{"compound": "La2HfTaO7F", "space_group": "P-1", "method": "hybrid DFT (HSE06)", "net magnetization [Bohr magnetons per atom]": 0.00}
{"compound": "Al6Be8Ge2Mg3N16", "space_group": "P-3m1", "method": "DFT (r2SCAN)", "net magnetization [Bohr magnetons per atom]": 0.00}
{"compound": "PbNi2SnO6", "space_group": "R3", "method": "r²SCAN+U", "net magnetization [Bohr magnetons per atom]": 0.00}
{"compound": "Ge4Ni5Si", "space_group": "P2_1/c", "method": "DFT (r2SCAN)", "net magnetization [Bohr magnetons per atom]": 0.00}
{"compound": "CuZn2BS4", "space_group": "I-42m", "method": "hybrid DFT (HSE06)", "net magnetization [Bohr magnetons per atom]": 0.00}
{"compound": "Hf2Ta2Cu2Ge2Si4SeS", "space_group": "P4mm", "method": "DFT (r2SCAN)", "net magnetization [Bohr magnetons per atom]": 0.00}
{"compound": "AsCu3SeTe3", "space_group": "R3m", "method": "DFT (r2SCAN)", "net magnetization [Bohr magnetons per atom]": 0.00}
{"compound": "Li2CaTiO4", "space_group": "Pmn21", "method": "DFT (r2SCAN)", "net magnetization [Bohr magnetons per atom]": 0.00}